Computed values

DFT-r2SCAN gives La on Al's site next to a vacancy of O in α-Al2O3 (R-3c) (net spin 1 μB at charge -1 and 0 μB at charge -2) (remark: the spin is unsure; a lower electronic state was found; one charge would lose its carrier to a band; such values missed their lab check) an emission FWHM at 0 K for hole capture in charge state -2 of 0.66 eV.
HISS predicts that $\mathrm{Ti_{Hf}}$-$\mathrm{H_{i}}$ in monoclinic HfO$_2$ (P2$_1$/c) (net spin moment: 1 μB for charge -2, 2 μB for charge -3) (remark: the pair isn't bound at some charges; the host also self-traps holes; such values missed their lab check) has an emission FWHM at 0 K for hole capture in charge state -3 of 0.59 eV.